We ran r2SCAN+rVV10 on a neutral B atom on C's site in 4H-polytype SiC(11-20) covered by H (surface supercell of 1.07 nm²) (remark: this method missed its lab check) and found that its segregation energy from the fifth atomic layer to the top atomic layer (negative if favourable) is -0.26 eV, its segregation energy from the fifth atomic layer to the second atomic layer (negative if favourable) is -0.05 eV, its energy of segregation to atomic layer 3 from atomic layer 5 (negative values favor segregation) is -0.01 eV, its segregation energy from the fifth atomic layer to the fourth atomic layer (negative if favourable) is -0.02 eV and its segregation energy from the fifth atomic layer to the top atomic layer, with that site's H gone to the gas as ½ H2 (negative if favourable) is 0.27 eV.
We ran rev-vdW-DF2//r2SCAN+rVV10 on a neutral O atom on N's site in clean GaN(11-20) surface (surface supercell of 1.14 nm²) (remark: r2SCAN+rVV10 missed its lab check; may include the trapping of the dopant's carrier) and found that its segregation energy from the fifth atomic layer to the top atomic layer (negative if favourable) is -1.09 eV, its energy of segregation to atomic layer 3 from atomic layer 5 (negative values favor segregation) is -0.16 eV and its segregation energy from the fifth atomic layer to the fourth atomic layer (negative if favourable) is 0.00 eV.
We ran rev-vdW-DF2//r2SCAN+rVV10 on a neutral In atom on Ga's site in (2×2) reconstruction of clean GaAs(111)A (surface supercell of 1.66 nm²) (remark: r2SCAN+rVV10 missed its lab check) and found that its segregation energy from the fifth atomic layer to the top atomic layer (negative if favourable) is -0.13 eV and its energy of segregation to atomic layer 3 from atomic layer 5 (negative values favor segregation) is -0.09 eV.
We ran RPBE//r2SCAN+rVV10 on a neutral C atom on N's site in clean GaN(11-20) surface (surface supercell of 1.14 nm²) (remark: r2SCAN+rVV10 missed its lab check) and found that its segregation energy from the fifth atomic layer to the top atomic layer (negative if favourable) is -0.78 eV, its segregation energy from the fifth atomic layer to the second atomic layer (negative if favourable) is -0.36 eV, its energy of segregation to atomic layer 3 from atomic layer 5 (negative values favor segregation) is -0.14 eV and its segregation energy from the fifth atomic layer to the fourth atomic layer (negative if favourable) is -0.19 eV.